Crystal & Space group & Method & Result \\
\hline
C6H6N4Ni & Pbcn & r²SCAN + spin-orbit coupling & spin-orbit-induced spin splitting in the valence band 0.00 meV; linear-in-k valence-band spin-splitting parameter 0.00 eV Å; conduction-electron spin splitting 0.00 meV; coefficient α of the linear-in-k spin splitting in the conduction band 0.00 eV Å \\
NpCs4O5 & I4/m & DFT-HSE06 & theoretical VBM–CBM gap 3.5 eV \\
Rb2P3 & Fmmm & r²SCAN+rVV10 shifted to the HSE06 gap & long-wavelength index of refraction 2.44; optical dielectric constant 5.95; index of refraction at 589 nm 3.21; birefringence in the long-wavelength limit 0.655; 589 nm birefringence 1.575; threshold energy for direct absorption of 1 per micrometer 1.82 eV \\
C20H16Br2CuN8S2 & P-1 & r²SCAN+rVV10 & Cu 3d orbital occupancy per atom 9.4; DOS-weighted average of E − E_VBM over occupied Cu 3d states -2.49 eV; C 2p orbital occupancy per atom 2.7; DOS-weighted average of E − E_VBM over occupied C 2p states -5.23 eV; N 2p orbital occupancy per atom 3.3; DOS-weighted average of E − E_VBM over occupied N 2p states -5.46 eV \\